First-principles data

When H on O's site in alpha-NbO2 [I41/a] (on the 16f site with 3 Nb neighbours at a mean 2.04 Å) is calculated with HSE (remark: may be too shallow; a charge may not be stable; this method missed its lab check), the transition level above valence band (+1/0) is 1.13 eV, the transition level below conduction band (+1/0) is 0.38 eV, the transition level above valence band (0/-1) is 1.33 eV and the transition level below conduction band (0/-1) is 0.18 eV. We ran transition-state theory on HSE06-D3(BJ)//r2SCAN+rVV10 on the reaction [C4H9O3P]H* + Hf(OtBu)4 → [C4H9O3P]Hf(OtBu)3* + tBuOH (Hf(OtBu)4 = tetrakis(tert-butoxo)hafnium) at a full inhibitor layer of butylphosphonic acid (bound by BuPO3H2 + OH* → PC4H10O3* + H2O; 3.4 per nm²) on amorphous SiO2 with 4.1 OH per nm² (1.45 nm² cell, gas at 10 Pa) (remark: not checked against measurements; crowded by its periodic images; from a constrained structure, not a true saddle; one patch of a glass that a learned potential made; the slab has a lower form; the top may be a constrained point on the way into the layer; with estimated vibrations) and found that its Arrhenius activation energy of the reaction from the adsorbed state (250 °C) is 0.71 eV and its log10 of the rate constant of the reaction from the adsorbed state in s⁻¹ (250 °C) is 1.9. We ran r²SCAN on the γ-line for a rigid shift of 1/3[11-20] on the (0001) plane of TiB2 [P6/mmm, #191] (between atomic planes 1.61 Å apart) (remark: not checked against measurements) and found that its unstable stacking fault energy (also relaxed sideways) is 3260 mJ/m² and its fraction of the slip at the energy's maximum (also relaxed sideways) is 0.4. We ran optB88-vdW on rev-vdW-DF2 geometries on an ordered monolayer of the thiol C11H22S (R-SH → RS* + H*, R = undec-10-enyl, H* on a surface anion) on clean TiO2 anatase (101) (2.58 molecules per nm², 1 per cell) (remark: this kind of calculation missed its lab check; such changes were mostly too negative; protons moved, so the layer isn't quite the equation's product) and found that its change in work function on coating (the step in the vacuum level, with no band bending) is -1.16 eV. When an In atom (bonded to 5 O; 3.31 Å from the defect) at interstitial H (charge +1; as a hydroxyl; nearest metals Zn at 2.4 Å, Zn at 2.5 Å, Zn at 2.6 Å, In at 2.7 Å and Zn at 2.9 Å) in amorphous InGaZnO4 is calculated with LAK on r2SCAN geometries (remark: such values missed their lab check, which had only other elements; a learned potential made the glass; includes a lasting rearrangement of the glass), the quadrupole coupling C_Q of ¹¹⁵In is 179 MHz. When Sn on Si's site next to Zn on Si's site in diamond cubic Si [Fd-3m] (charge -1, spin 1/2, about C3v symmetry, nucleus: Sn with 3 Si at 2.53 to 2.54 Å and 1 Zn at 2.66 Å, part of the defect and with the most spin) is calculated with HSE, the net spin on the atom (in its Voronoi cell) is 0.306 electrons, the net s spin on the atom (in its PAW sphere) is 0.037 electrons, the net p spin on the atom (in its PAW sphere) is 0.187 electrons and the net d spin on the atom (in its PAW sphere) is 0.001 electrons. When the reaction GeH4(g) → GeH3* + H* (dissociative adsorption) at the two atoms of one dimer (bare Ge and bare Ge) on clean germanium (001) surface with a 2×1 reconstruction (2.56 nm² cell) is calculated with RPBE//r2SCAN+rVV10 (remark: not checked against measurements), the adsorption energy before reaction (negative if bound) is 0.17 eV and the reaction energy (from the separated reactants to the product) is -0.94 eV. We ran optB88-vdW//rev-vdW-DF2 on the dissociation step *Al(C2H5)3 → *Al(C2H5)2 + *C2H5 on the (111) facet of Al3Sc terminated by both Al and Sc (remark: this method puts whole depositions too far uphill) and found that its reaction energy (each species adsorbed separately) is -0.25 eV.